DFT results

According to r²SCAN with a full core hole, an O atom (of a hydroxyl; neighbours Zn at 2.05 Å (which has 4 O), Zn at 2.09 Å (4 O), Zn at 2.13 Å (5 O); H at 0.968 Å; 0.97 Å from the defect) at interstitial H (charge +1; as a hydroxyl; nearest metals Zn at 2.3 Å, Zn at 2.4 Å, Zn at 2.5 Å, Zn at 2.6 Å and Zn at 2.7 Å) in amorphous In-Zn oxide (In:Zn = 1:3) (1 eV broadening, energy scale calibrated to ZnO's measured peak) (remark: such values missed their lab check; a learned potential made the glass) has an O K-edge onset energy (σ = 0.25 Mb) of 533.10 eV, an absorption-weighted mean photon energy ⟨E⟩ at the O K edge from 528 to 548 eV of 539.42 eV, an O K-edge XANES peak energy (peak 1 of 3) of 535.1 eV, an energy position of oxygen K-edge XANES peak 2 of 3 of 538.9 eV and an energy of the 3rd of 3 peaks in the O K-edge XAS spectrum of 544.0 eV.
According to ωB97M-V//r²SCAN+rVV10, the reaction Hf(HCOO)2* + 2 F* → Hf vacancy + HfF2(HCOO)2(g) at a top Hf atom (originally bonded to 5 F and 1 O) on amorphous HfO2 with 6.7 F per nm² (1.19 nm² cell) (remark: not checked against measurements; one patch of a glass that a learned potential made; the surface is metastable, as it has a lower form) has an energy required for desorption of the etch product of 5.64 eV.
At the r²SCAN+rVV10 level, a zirconium-for-cadmium substitution (ZrCd) in wurtzite cadmium sulfide shows a shortest Zr–S separation, defect charge +1 of 2.49 Å and a Δr(Zr) from the lattice site, q = +1 of 0.07 Å.
According to rev-vdW-DF2, H2(ads) on C6H6-precovered Mo(110) with a C6H6 areal density of 2.3 × 10^14 cm⁻² (A = 1.75 nm²) (remark: this method missed its lab check on clean surfaces) has a binding energy to the surface (negative if bound) of -0.42 eV.
At the optB88-vdW//rev-vdW-DF2 level, the reaction MoO2Cl2* + H* → MoO2Cl* + HCl* on Si-terminated tetragonal MoSi2(112) precovered with 7.3 H per nm² (A = 1.24 nm²) (remark: the same calculation in rev-vdW-DF2 missed its lab check on clean surfaces' barriers; the surface itself rearranges; the layer rearranges into a higher form than its reference, and a lower one may exist; an adsorbed state may be short-lived; it may split as it lands; the barrier may be far too high, as the path may not begin at the reactant's lowest pose) shows an ETS − EIS, with the reactants adsorbed separately as the initial state of 2.51 eV.
According to rev-vdW-DF2//r²SCAN+rVV10, the reaction Ga (second layer) + Si (top layer) → Ga (top layer) + Si (second layer) (direct exchange between the top two layers; the two bonded atoms swap places directly, with no adatom or vacancy to help) on clean strained Si(001)-(2×1), ε∥ = −3.0% (surface supercell of 2.22 nm²) (remark: not checked against measurements) has a ΔE_rxn of -0.70 eV and a reaction energy to the product at the most stable site found of -0.62 eV.
According to r²SCAN+rVV10, the reaction Si-C + HF → Si-F + H-C of one molecule with one Si-C bond in hydrogenated amorphous silicon carbonitride (a-SiCN:H, 21 at.% H, Si46N32C26H28 cell) (at one 2.03 Å bond picked for a low transition state, with the attacked Si bonded to 2 N and 2 C, and the leaving C to 4 Si at angles of 112°, 121° and 131° to the bond, before the molecule comes) (remark: the glass is a bond-switching model) has a QTAIM charge of the attacked Si center of 2.72 e and a Bader effective charge of the departing C atom of -2.41 e.
According to r2SCAN meta-GGA, an O atom (bonded to 3 Ga and 1 Zn; to 2 Ga and 1 Zn without the defect; 2.66 Å from the defect) at interstitial H (charge -1; as a hydroxyl; nearest metals Ga at 2.5 Å, Ga at 2.6 Å, Ga at 2.6 Å, Ga at 2.6 Å and In at 2.6 Å) in a-InGaZnO (In:Ga:Zn = 1:2:1) (remark: such values missed their lab check; a learned potential made the glass; metals trap two of the electrons, and in HSE06 such forms are almost never as stable as charge +1) has a ¹⁷O quadrupole coupling constant (C_Q) of 4.04 MHz and a η (EFG) of 0.04.
At the r²SCAN+rVV10 level, the reaction O-H* + SiMe2(NMe2)2 → O-SiMe2(NMe2)* + HNMe2 (SiMe2(NMe2)2 = bis(dimethylamino)dimethylsilane) on amorphous Ta2O5 with 4.7 OH per nm² (1.27 nm² cell) (remark: one patch of a glass that a learned potential made; the slab has a lower form) shows a bond distance of the new Si-O bond in the final state of 1.68 Å.
According to ωB97M-V//ωB97X-D3(BJ), the gas-phase dissociation Ir(allyl)⁻ → Ir⁻ + allyl (remark: not checked against measurements; includes a large, rough spin-orbit shift) has a dissociation energy D_0 of 2.17 eV.
According to PBE0-D3(BJ)/SMD//B3LYP-D4, the aqueous cleavage of the Al-N bond of Al(OH)2(H2O)-NHAl(OH)2(H2O) (a cluster model of AlN) by HF with H3O⁺ (3 further explicit waters, etchant at 1 mol/L, its parts already together, a path on which the metal first binds the new group) (remark: this method missed its lab check; includes the metal's uptake of water; the metal may hold too few waters; forms with a further bridge, which can be much lower, were left out) has a complexation free energy at 25 °C (reactant complex minus separated reactants) of -65.5 kJ/mol, a ΔG‡(TS1) vs. separated reactants (Al–F formation + H transfer, 25 °C) of -18.8 kJ/mol, a ΔG(separated reactants → intermediate) at 25 °C, with the bond still intact and a new ligand other than water on the metal of -93.7 kJ/mol, a ΔG_TS2 (Al-N breaking + H transfer, T = 25 °C, relative to the free reactants) of -20.0 kJ/mol and a Gibbs energy ΔG of the post-reactive complex relative to the reactants at infinite separation (25 °C) of -122.0 kJ/mol.
At the RPBE on rescaled PBEsol geometries level, the close-packed A-type step (square microfacet) on the N-terminated (111) surface of titanium nitride [Fm-3m, #225] (single-height step on vicinal (223) with 12.0 Å wide terraces, no reconstruction, PBEsol lowest-energy edge at midpoint chemical potentials, minimum coordination number 3 at N, N-deficient by 0.33 atoms per repeat unit with respect to the bulk and terraces) (remark: such dipoles came out smaller than the few measured ones) shows a step dipole per period along the edge (positive values lower the work function) of 1.023 D.
According to r²SCAN+rVV10, SiH2I2/α-quartz SiO2(0001), geminal silanol density 9.7 nm⁻² (0.70 intact molecules per nm²) has a closest-contact distance between adsorbate I and surface O atoms not bonded to each other of 3.62 Å, a largest I-Si bond length change upon adsorption of 0.011 Å and a largest Si-H bond length change upon adsorption of 0.000 Å.
At the PBEsol (partly with r²SCAN force constants) + T-matrix and Boltzmann transport level, Cr on Zn's site in ZnInGaO4 [R3m] (ordered model, charge +2, 2 unpaired electrons, no free-carrier scattering, 1e20 defects/cm³) (remark: the same calculation in r2SCAN missed its lab check on dopants that give free carriers; the defect's scattering is probably a little low; leaves out scattering by the defect's spin or reorientation; the real, disordered material conducts heat much less well) shows an avg. phonon-defect relaxation rate 1/τ_def (f = 0.5 THz) of 0.026 ns⁻¹, an avg. phonon-defect relaxation rate 1/τ_def (f = 1 THz) of 0.43 ns⁻¹, an avg. phonon-defect relaxation rate 1/τ_def (f = 1.5 THz) of 2.9 ns⁻¹, an avg. phonon-defect relaxation rate 1/τ_def (f = 2 THz) of 24 ns⁻¹, an avg. phonon-defect relaxation rate 1/τ_def (f = 3 THz) of 37 ns⁻¹ and an avg. phonon-defect relaxation rate 1/τ_def (f = 4 THz) of 65 ns⁻¹.
According to B2GP-PLYP-D3(BJ)//ωB97X-D3(BJ), C2HF⁻ formation from gas-phase CF2=CH by electron attachment with loss of a neutral fluorine atom (parent molecule: 2,2-difluorovinyl radical) (remark: not checked against measurements) has a thermochemical reaction threshold ΔE(0 K) of 2.89 eV.
According to r2SCAN meta-GGA, a freestanding 3.03-nm-thick (110)-oriented thin film of copper [Fm-3m, #225] (thickness 24 ML, temperature 300 K, current direction [1-10], resolved by atomic-sphere weights) has a fraction of the ballistic conductance carried by layer 1 from the top of 4.0 %, a fraction of the ballistic conductance carried by layer 2 from the top of 4.2 %, a fraction of the ballistic conductance carried by layer 3 from the top of 4.1 %, a fraction of the ballistic conductance carried by layer 4 from the top of 4.0 %, a fraction of the ballistic conductance carried by layer 5 from the top of 4.4 % and a fraction of the ballistic conductance carried by layer 6 from the top of 4.1 %.
At the HSE06 on r²SCAN geometries level, an O atom (bonded to 3 In; 2.86 Å from the defect) at interstitial H (charge -1; as a hydroxyl; nearest metals In at 2.6 Å, In at 2.7 Å, In at 2.8 Å, In at 2.8 Å and In at 3.1 Å) in In2O3 in the amorphous phase (remark: such values missed their lab check; a learned potential made the glass; it may ionize in a larger cell; metals trap two of the electrons, and in HSE06 such forms are almost never as stable as charge +1; includes a lasting rearrangement of the glass) shows a ¹⁷O quadrupole coupling constant (C_Q) of 6.37 MHz.
At the RPBE level, an N dangling bond (backed by three Ga) near the interface of SiO2 on the polar faces of GaN (1.0 Å into the GaN from interface 2, the N face, (000-1), of GaN against SiO2, total charge 0, reaction: N• + H2 → N-H + H) (remark: one path at one site in one model; the reactants have a lower arrangement; not checked against measurements) shows an EIS − E(DB⁰) − E(H2, gas) of 1.08 eV.
At the r²SCAN + one-dimensional multiphonon theory with HSE06 coupling level, a silicon-for-nitrogen substitution (SiN) in wurtzite gallium nitride (spin magnetic moments of 1 and 0 μB in charge states 0 and -1, respectively) (remark: other routes probably dominate; such values missed their lab check badly, and real capture can be far faster) shows an electron capture cross section by direct multiphonon emission at 300 K for the defect in charge state 0 of 1e-20 cm².
According to r²SCAN-D4/SMD//B3LYP-D4, the wet chemical oxidation of the Si-Sn bond in SiGeSn (cluster model SiH3-SnH3) by aqueous H2O2 (multistep oxidation in 1 M etchant with 3 extra explicit solvent waters) (remark: this method missed its lab check) has a Gibbs energy of activation at 25 °C taken as the largest increase from the reactants or any preceding minimum of 88.0 kJ/mol and a log10 of the Eyring rate constant per bond (s⁻¹) at 25 °C and 1 M etchant of -2.6.
According to r2SCAN meta-GGA, Co-doped Ir Σ5 (210)[001] symmetric tilt grain boundary (fcc) (1 solute atom per 0.83 nm²) (remark: only its sign was checked against measurements; the fracture surfaces are metastable) has a ΔW_sep per solute atom (Rice-Wang), solute at the most stable site of either fracture surface, negative for embrittlement of -0.62 eV and a work of separation with solute minus that without, per area (solute at the most stable site of either fracture surface) of -0.12 J/m2.
According to r2SCAN meta-GGA, an O atom (bonded to 3 Ga; 2.86 Å from the defect) at an O vacancy holding one H (charge +1; as H on metal; the missing O was bonded to 1 In and 3 Ga; nearest metals Ga at 2.0 Å, In at 2.3 Å, Ga at 2.4 Å, Ga at 2.9 Å and In at 3.6 Å) in a-InGaO (In:Ga = 1:5) (remark: such values missed their lab check; a learned potential made the glass) has a ¹⁷O quadrupole coupling constant (C_Q) of 5.80 MHz and a η (EFG) of 0.56.
According to HISS, an interstitial carbon atom (C_i) in β-gallium oxide [C2/m, #12] (total magnetic moment 0 μB for q = 0 and 1 μB for q = -1, metastable configuration at q = 0) (remark: a lower electronic state was found; one vibration describes it poorly; the host also self-traps holes; such values missed their lab check) has an emission FWHM at 0 K for hole capture in charge state -1 of 0.55 eV.
According to r2SCAN meta-GGA, an In atom (bonded to 5 O; to 6 O without the defect; 3.17 Å from the defect) at an O vacancy holding one H (charge +1; as H on metal; the missing O was bonded to 3 In and 1 Zn; nearest metals Zn at 2.1 Å, In at 2.1 Å, In at 2.6 Å, In at 3.1 Å and In at 3.2 Å) in a-InZnO (In:Zn = 1:2) (remark: not checked against measurements; a learned potential made the glass; without the cell's charged background, about 0.2 eV higher per unit of positive charge; with the core hole its sign may differ) has an initial-state In 1s binding energy relative to the average for indium in the defect-free film of -0.03 eV and an initial-state In 1s core-level shift (CLS) from the same atom's binding energy in the pristine structure of -0.06 eV.
At the DFT-LDA level, Sc-alloyed layered hexagonal AlN (buckling fixed at zero) with an overall Sc cation fraction of 25% and doped and undoped layers alternating along the c axis (Al36Sc12N48 supercell, cell shape and volume relaxed to zero stress) (remark: not checked against measurements) shows an energy relative to the wurtzite phase of 85.2 meV per formula unit.
According to ωB97M-V/C-PCM//B3LYP-D4 with no outer waters, [Al(H2O)6]³⁺(aq) + H2P2O7²⁻(aq) ⇌ [Al(H2P2O7)(H2O)5]⁺(aq) + H2O (ligand, in any protonation state: pyrophosphate) (remark: the same calculation in ωB97M-V/SMD missed its lab check) has a log10 of the complex formation constant at 25 °C of 28.6.
At the PBE0-D3(BJ)//ωB97X-D3(BJ) level, dissociative electron attachment to gas-phase V(SH)2 forming SH⁻ and V(SH) (remark: not checked against measurements) shows a thermochemical reaction threshold ΔE(0 K) of 1.12 eV.
At the r²SCAN+rVV10//rev-vdW-DF2 level, adsorbed layer of N atoms on Ru(0001) (A = 1.02 nm²) shows an E_f per adsorbate at 1.0 nm⁻² (average, referenced to N2(g)) of -1.37 eV, an E_f per adsorbate at 3.9 nm⁻² (average, referenced to N2(g)) of -1.20 eV, an E_f per adsorbate at 5.9 nm⁻² (average, referenced to N2(g)) of -0.96 eV, an E_f per adsorbate at 7.9 nm⁻² (average, referenced to N2(g)) of -0.74 eV, an E_f per adsorbate at 9.8 nm⁻² (average, referenced to N2(g)) of -0.49 eV and an E_f per adsorbate at 11.8 nm⁻² (average, referenced to N2(g)) of -0.29 eV.
At the r2SCAN meta-GGA level, interstitial N at the coincidence interface of B20 CoSi(001) with Ta-terminated WC-type TaN(0001) (one impurity atom per 1.54 nm², near-coincidence match of 8:21 surface cells, in-plane rotation 0°, misfit accommodated by straining TaN -0.5% and -1.5%) (remark: this method missed its lab check; an idealized interface, with no sites tried inside the TaN; the host has moments that may be an artifact; the interface was relaxed in a higher electronic state; the conductor would break within itself first) shows a free-surface minus interface segregation energy per solute atom (Rice-Wang, negative = embrittling), with the solute on the CoSi fracture surface of 0.69 eV and a ΔW_sep/A, solute on the CoSi fracture surface of 0.07 J/m2.
At the HSE06 on r²SCAN geometries level, an In atom (bonded to 6 O; to 7 O without the defect; 3.61 Å from the defect) at an O vacancy holding one H (charge -1; as H on metal; the missing O was bonded to 1 In and 2 Ga; nearest metals Ga at 1.8 Å, In at 2.0 Å, Ga at 2.7 Å, Ga at 3.0 Å and Ga at 3.5 Å) in a-InGaO (In:Ga = 3:1) (remark: such values missed their lab check, which had only other elements; a learned potential made the glass; it may ionize in a larger cell; metals trap two of the electrons, and in HSE06 such forms are almost never as stable as charge +1) shows a ¹¹⁵In quadrupolar coupling constant C_Q of -122 MHz.
At the r2SCAN meta-GGA level, a carbon-for-oxygen substitution complexed with a vacancy on the oxygen sublattice (CO–VO) in m-zirconia (defect charge -2, O site with CN = 4, host d(O–Zr) = 2.15–2.27 Å) (remark: such values missed their lab check) shows an O 1s initial-state CLS (binding-energy scale, perfect-crystal reference) of one atom at a distance of 3.3 Å from the defect centre of -0.43 eV, an O 1s initial-state CLS (binding-energy scale, perfect-crystal reference) of one atom at a distance of 3.9 Å from the defect centre of -0.24 eV, an O 1s initial-state CLS (binding-energy scale, perfect-crystal reference) of one atom at a distance of 4.0 Å from the defect centre of -0.38 eV and an O 1s initial-state CLS (binding-energy scale, perfect-crystal reference) of one atom at a distance of 5.4 Å from the defect centre of -0.51 eV.
According to rev-vdW-DF2, the reaction CH2* → CH* + H* on Si-terminated NiSi2(111) (remark: not checked against measurements) has a ΔE_rxn (species adsorbed separately) of 0.52 eV.